First-principles data

compound & space group & system & method & remark & result \\
\hline
Au3AgSn3 & Cm & under biaxial strain of +1% in the (100) plane & TM & - & electronic density of states near the Fermi level (within about 0.2 eV) 0.363 states/eV per atom; average in-plane stress (σ_xx + σ_yy)/2 (tensile > 0) 0.935 GPa \\
Ni3Co4Ga & P4/mmm & - & RPA@PBEsol & doubtful: it includes the strain energy of another functional's geometry & formation enthalpy -0.08 eV per atom \\